Calculated properties

r²SCAN gives BaFe8Sc15S32 (barium iron scandium sulfide) (#166) (remark: the magnetic order is undecided) a net magnetic moment of 0.0 μB/atom. r²SCAN gives Li2GeO3 (#15) a net magnetic moment of 0.0 μB/atom. r²SCAN predicts that TlLuZnS3 (thallium lutetium zinc sulfide) (#63) has a net magnetic moment of 0.0 μB/atom. r2SCAN+rVV10 predicts that Cs4SnS4 (P-43n) has a net magnetic moment of 0.0 μB/atom. r²SCAN predicts that Li7AgGa8Te16 (lithium silver gallium telluride) (#81) has a net magnetic moment of 0.0 μB/atom. r2SCAN+rVV10 gives Cs2Hf2Te5 (cesium hafnium telluride) (#12) a net magnetic moment of 0.0 μB/atom. r²SCAN gives Ti3TaO2 (titanium tantalum oxide) (#187) a net magnetic moment of 0.0 μB/atom. r²SCAN gives Ba2O(O2) (#60) a net magnetic moment of 0.0 μB/atom. HSE06+D3 predicts that RbNaLiCuTe2 (#99) has a net magnetic moment of 0.0 μB/atom. r²SCAN predicts that TiV7C8 (titanium vanadium carbide) (#225) has a net magnetic moment of 0.0 μB/atom. r2SCAN+rVV10 gives Th4Ge3Bi (#139) a net magnetic moment of 0.0 μB/atom. r2SCAN+rVV10 gives Ta2SiTe2Se2 (#14) a net magnetic moment of 0.0 μB/atom. r²SCAN predicts that Li8Ga2As2S3 (P-3m1) has a net magnetic moment of 0.0 μB/atom. r²SCAN predicts that Li3CuAl4Si8O24 (#3) has a net magnetic moment of 0.0 μB/atom. r2SCAN+D4 predicts that GaWTe3 (gallium tungsten telluride) (#143) has a net magnetic moment of 0.0 μB/atom. r2SCAN+rVV10 predicts that WSi7Se8S7F (#1) (remark: the magnetic order is undecided) has a net magnetic moment of 0.1 μB/atom.